At the r2SCAN+rVV10 level, theta-Al2Cu in I4/mcm shows a density of states within about 0.2 eV of the Fermi level of 0.317 states/eV per atom.
According to DFT (PBE), rhombohedral Al₂BiScO₆ in R3 ((0001) in-plane biaxial strain of +3%) has a strain normal to the (0001) plane of -1.643 %.